Crystal	Symmetry	Functional	Conduction-band effective mass [m_e]
CdIn2O6Si	R-3	AM05	0.19